Computed values

With r²SCAN, we obtain for Na2LiHg in F-43m a net moment of 0.0 μB/atom.

Calculations on YbCo3 in R-3m with r²SCAN yield a net moment of 1.2 μB/atom.

Calculations on Ag2RuNbO6 in C2, no. 5 with r²SCAN yield a net moment of 0.0 μB/atom.

Calculations on sodium manganese trichloride (NaMnCl3) in R-3, no. 148 with r²SCAN yield a net moment of 0.0 μB/atom.

Calculations on BiCdO2Cl in P21/m with r2SCAN+D4 yield a net moment of 0.0 μB/atom.

Calculations on URu3Si2 in P6/mmm, no. 191 with r²SCAN yield a net moment of 0.3 μB/atom.

Calculations on sodium molybdate (Na2MoO4) in Cmcm, no. 63 with r²SCAN yield a net moment of 0.0 μB/atom.

With r2SCAN+rVV10, we obtain for Na2Pd4Pt3S8 in Immm, no. 71 a net moment of 0.0 μB/atom.

Calculations on BaB2Se4 in I4/m with r²SCAN yield a net moment of 0.0 μB/atom.

Calculations on Y2ZrO5 in Cmc2_1, no. 36 with r²SCAN yield a net moment of 0.0 μB/atom.

With GGA-PBE, we obtain for PbCr2O4 in Fd-3m, no. 227 a net moment of 0.9 μB/atom.

Calculations on Cs2V2ClF5 in Amm2, no. 38 with r2SCAN+U yield a net moment of 0.0 μB/atom.